DFT results

r2SCAN with HSE06 band edges predicts that Ar in an interstitial position (Ar_i) in zincite (ZnO) (Δμi = 0 for all elements, relative to the elemental phases) (remark: a lower state may be missing; not checked against measurements) has a defect formation energy with EF halfway between the VBM and CBM of 5.21 eV and a lowest-formation-energy charge state at midgap of 0.00 e. HSE06 hybrid DFT gives H in an interstitial position (H_i) in rhombohedral BaTiO3 (Δμi = 0 for all elements, relative to the elemental phases) (remark: a lower state may be missing; not checked against measurements) a defect formation energy with EF halfway between the VBM and CBM of -0.24 eV, a lowest-formation-energy charge state at midgap of 1 e, a defect formation energy at the valence band maximum (q = +1) of -2.39 eV and a defect formation energy at the valence band maximum (q = 0) of 1.15 eV. rev-vdW-DF2 with HSE06 band edges predicts that an As-for-Sr substitution (As_Sr) in tausonite (SrTiO3) (Δμi = 0 for all elements, relative to the elemental phases) (remark: not checked against measurements) has a defect formation energy with EF halfway between the VBM and CBM of 4.73 eV and a lowest-formation-energy charge state at midgap of 1 e. rev-vdW-DF2 with HSE06 band edges gives Au in an interstitial position (Au_i) in cubic Y2O3 in #206 (Δμi = 0 for all elements, relative to the elemental phases) (remark: a lower state may be missing; not checked against measurements) a defect formation energy with EF halfway between the VBM and CBM of 4.38 eV and a lowest-formation-energy charge state at midgap of 1 e. HSE06 hybrid DFT predicts that Ar in an interstitial position (Ar_i) in monoclinic ZrO2 (Δμi = 0 for all elements, relative to the elemental phases) (remark: a lower state may be missing; not checked against measurements) has a defect formation energy with EF halfway between the VBM and CBM of 6.55 eV, a lowest-formation-energy charge state at midgap of 0.00 e, a defect formation energy at the valence band maximum (q = +2) of 3.06 eV, a defect formation energy at the valence band maximum (q = 0) of 6.55 eV and a defect formation energy at the valence band maximum (q = -1) of 11.52 eV. rev-vdW-DF2 with HSE06 band edges predicts that a Sb-for-Ge substitution (Sb_Ge) in hexagonal GeO2 (Δμi = 0 for all elements, relative to the elemental phases) (remark: not checked against measurements) has a defect formation energy with EF halfway between the VBM and CBM of 1.52 eV and a lowest-formation-energy charge state at midgap of 1 e. r2SCAN with HSE06 band edges predicts that W on Li's site in ferroelectric LiTaO3 in R3c (with the pure elements as reservoirs) (remark: an unsure finite-size correction; not checked against measurements) has a defect formation energy with EF halfway between the VBM and CBM of 0.02 eV and a lowest-formation-energy charge state at midgap of 5 e. r2SCAN with HSE06 band edges gives a Cl-for-O substitution (Cl_O) in MgAl2O4 spinel (Δμi = 0 for all elements, relative to the elemental phases) (remark: not converged with the cell's size; not checked against measurements) a defect formation energy with EF halfway between the VBM and CBM of 4.02 eV and a lowest-formation-energy charge state at midgap of 1 e. r2SCAN with HSE06 band edges predicts that Ru on Al's site in rhombohedral LaAlO3 in R-3c (with the pure elements as reservoirs) (remark: not checked against measurements) has a defect formation energy with EF halfway between the VBM and CBM of 6.66 eV and a lowest-formation-energy charge state at midgap of 1 e. rev-vdW-DF2 with HSE06 band edges predicts that a B-for-Sc substitution (B_Sc) in monoclinic ordered Sc0.125Al0.875N in #8 (chemically ordered alloy, elemental reservoirs (Δμi = 0 for all species)) (remark: not checked against measurements) has a defect formation energy with EF halfway between the VBM and CBM of 1.68 eV and a lowest-formation-energy charge state at midgap of 0.00 e. r2SCAN with HSE06 band edges gives B in an interstitial position (B_i) in diamond-cubic Ge (Δμi = 0 for all elements, relative to the elemental phases) (remark: an unsure finite-size correction; a lower state may be missing; the guest may have taken a host atom's site; not checked against measurements) a defect formation energy with EF halfway between the VBM and CBM of 4.19 eV and a lowest-formation-energy charge state at midgap of 1 e. rev-vdW-DF2 with HSE06 band edges gives a Cd-for-Si substitution (Cd_Si) in zinc-blende Ge0.5Si0.5 (Δμi = 0 for all elements, relative to the elemental phases) (remark: not checked against measurements) a defect formation energy with EF halfway between the VBM and CBM of 1.79 eV and a lowest-formation-energy charge state at midgap of -1 e. HSE06 hybrid DFT predicts that Cd on Si's site in 4H-SiC in P63mc (on the 2b site with 4 C neighbours at a mean 1.89 Å, with the pure elements as reservoirs) (remark: not checked against measurements) has a defect formation energy with EF halfway between the VBM and CBM of 5.85 eV, a lowest-formation-energy charge state at midgap of -2 e, a defect formation energy at the valence band maximum (q = +1) of 6.15 eV, a defect formation energy at the valence band maximum (q = 0) of 6.65 eV, a defect formation energy at the valence band maximum (q = -1) of 7.58 eV and a defect formation energy at the valence band maximum (q = -2) of 8.98 eV. rev-vdW-DF2 with HSE06 band edges gives a P-for-Te substitution (P_Te) in α-TeO2 in #92 (Δμi = 0 for all elements, relative to the elemental phases) (remark: not checked against measurements) a defect formation energy with EF halfway between the VBM and CBM of -2.04 eV and a lowest-formation-energy charge state at midgap of 1 e. HSE06 hybrid DFT predicts that a Ta-for-Hf substitution (Ta_Hf) in orthorhombic ordered Hf0.5Zr0.5O2 in #65 (Δμi = 0 for all elements, relative to the elemental phases) (remark: a hybrid suits this metal reservoir poorly; not checked against measurements) has a defect formation energy with EF halfway between the VBM and CBM of 1.34 eV, a lowest-formation-energy charge state at midgap of 1 e, a defect formation energy at the valence band maximum (q = +1) of -1.32 eV, a defect formation energy at the valence band maximum (q = 0) of 3.20 eV and a defect formation energy at the valence band maximum (q = -3) of 18.61 eV. HSE06 hybrid DFT gives Mg in an interstitial position (Mg_i) in monoclinic As2Se3 (Δμi = 0 for all elements, relative to the elemental phases) (remark: a lower state may be missing; not checked against measurements) a defect formation energy with EF halfway between the VBM and CBM of -1.11 eV, a lowest-formation-energy charge state at midgap of 2 e and a defect formation energy at the valence band maximum (q = +2) of -3.17 eV. rev-vdW-DF2 with HSE06 band edges predicts that a Hf-for-Ga substitution (Hf_Ga) in cubic GaSb (Δμi = 0 for all elements, relative to the elemental phases) (remark: an unsure finite-size correction; not checked against measurements) has a defect formation energy with EF halfway between the VBM and CBM of 1.48 eV and a lowest-formation-energy charge state at midgap of 0.00 e. rev-vdW-DF2 with HSE06 band edges predicts that a Ca-for-B substitution (Ca_B) in hexagonal BN (Δμi = 0 for all elements, relative to the elemental phases) (remark: not converged with the cell's size; not checked against measurements) has a defect formation energy with EF halfway between the VBM and CBM of 5.08 eV and a lowest-formation-energy charge state at midgap of -1 e. r2SCAN+rVV10 with HSE06 band edges predicts that a B-for-In substitution (B_In) in cubic ordered In0.75Al0.25As in #215 (chemically ordered alloy, elemental reservoirs (Δμi = 0 for all species)) (remark: not checked against measurements) has a defect formation energy with EF halfway between the VBM and CBM of 2.01 eV and a lowest-formation-energy charge state at midgap of 0.00 e. rev-vdW-DF2 with HSE06 band edges predicts that a Mn-for-Ga substitution (Mn_Ga) in α-GaN (Δμi = 0 for all elements, relative to the elemental phases) (remark: not checked against measurements) has a defect formation energy with EF halfway between the VBM and CBM of 1.69 eV and a lowest-formation-energy charge state at midgap of 1 e. r2SCAN with HSE06 band edges gives a Ba-for-Al substitution (Ba_Al) in wurtzite AlN (Δμi = 0 for all elements, relative to the elemental phases) (remark: not converged with the cell's size; not checked against measurements) a defect formation energy with EF halfway between the VBM and CBM of 6.62 eV and a lowest-formation-energy charge state at midgap of -1 e. HSE06 hybrid DFT gives a F-for-O substitution (F_O) in B-Nb2O5 (8f Wyckoff site, 2 Nb neighbours at a mean 1.94 Å, elemental reservoirs) (remark: not checked against measurements) a defect formation energy with EF halfway between the VBM and CBM of -1.95 eV, a lowest-formation-energy charge state at midgap of 1 e, a defect formation energy at the valence band maximum (q = +1) of -4.03 eV and a defect formation energy at the valence band maximum (q = 0) of -0.23 eV. HSE06 hybrid DFT predicts that a Mn-for-Zn substitution (Mn_Zn) in rhombohedral ZnInGaO4 in #160 (Δμi = 0 for all elements, relative to the elemental phases) (remark: a hybrid suits this metal reservoir poorly; not checked against measurements) has a defect formation energy with EF halfway between the VBM and CBM of -1.87 eV, a lowest-formation-energy charge state at midgap of 1 e, a defect formation energy at the valence band maximum (q = +3) of -4.60 eV, a defect formation energy at the valence band maximum (q = +2) of -4.11 eV, a defect formation energy at the valence band maximum (q = +1) of -3.38 eV and a defect formation energy at the valence band maximum (q = 0) of -1.20 eV. rev-vdW-DF2 with HSE06 band edges gives N on As's site in zinc-blende InAs in F-43m (with the pure elements as reservoirs) (remark: not checked against measurements) a defect formation energy with EF halfway between the VBM and CBM of 1.13 eV and a lowest-formation-energy charge state at midgap of 0.00 e. rev-vdW-DF2 with HSE06 band edges gives a B-for-Ge substitution (B_Ge) in cristobalite-like GeSe2 in #122 (Δμi = 0 for all elements, relative to the elemental phases) (remark: not checked against measurements) a defect formation energy with EF halfway between the VBM and CBM of 0.58 eV and a lowest-formation-energy charge state at midgap of -1 e. HSE06 hybrid DFT gives a Cr-for-Nb substitution (Cr_Nb) in trigonal LiNbO3 (Δμi = 0 for all elements, relative to the elemental phases) (remark: a hybrid suits this metal reservoir poorly; not checked against measurements) a defect formation energy with EF halfway between the VBM and CBM of 4.41 eV, a lowest-formation-energy charge state at midgap of -2 e, a defect formation energy at the valence band maximum (q = +1) of 3.43 eV, a defect formation energy at the valence band maximum (q = 0) of 5.30 eV, a defect formation energy at the valence band maximum (q = -1) of 7.37 eV and a defect formation energy at the valence band maximum (q = -2) of 9.64 eV. rev-vdW-DF2 with HSE06 band edges predicts that Ba on a lattice site (Ba_Si) in Si-I (Δμi = 0 for all elements, relative to the elemental phases) (remark: not converged with the cell's size; not checked against measurements) has a defect formation energy with EF halfway between the VBM and CBM of 3.09 eV and a lowest-formation-energy charge state at midgap of 0.00 e. rev-vdW-DF2 with HSE06 band edges gives a B-for-P substitution (B_P) in zinc-blende AlP (Δμi = 0 for all elements, relative to the elemental phases) (remark: not checked against measurements) a defect formation energy with EF halfway between the VBM and CBM of 3.67 eV and a lowest-formation-energy charge state at midgap of -1 e. rev-vdW-DF2 with HSE06 band edges predicts that a Ge-for-B substitution (Ge_B) in monoclinic Al7BN8 in #8 (chemically ordered alloy, elemental reservoirs (Δμi = 0 for all species)) (remark: not checked against measurements) has a defect formation energy with EF halfway between the VBM and CBM of 0.65 eV and a lowest-formation-energy charge state at midgap of 1 e. HSE06 hybrid DFT gives a B-for-In substitution (B_In) in c-In2O3 (Wyckoff position 24d, 6 O neighbors, mean distance 2.19 Å, chemical potentials referenced to the elemental phases (Δμi = 0)) (remark: not checked against measurements) a defect formation energy with EF halfway between the VBM and CBM of 0.12 eV, a lowest-formation-energy charge state at midgap of 0.00 e, a defect formation energy at the valence band maximum (q = +4) of -3.15 eV, a defect formation energy at the valence band maximum (q = +2) of -2.19 eV and a defect formation energy at the valence band maximum (q = 0) of 0.12 eV. HSE06 hybrid DFT gives interstitial B in zinc-blende InSb in F-43m (with the pure elements as reservoirs) (remark: an unsure finite-size correction; a lower state may be missing; not checked against measurements) a defect formation energy with EF halfway between the VBM and CBM of 3.47 eV, a lowest-formation-energy charge state at midgap of 1 e and a defect formation energy at the valence band maximum (q = +1) of 3.29 eV. r2SCAN+rVV10 with HSE06 band edges predicts that Cr in an interstitial position (Cr_i) in alpha-GeSe (Δμi = 0 for all elements, relative to the elemental phases) (remark: a lower state may be missing; not checked against measurements) has a defect formation energy with EF halfway between the VBM and CBM of 1.10 eV and a lowest-formation-energy charge state at midgap of 1 e.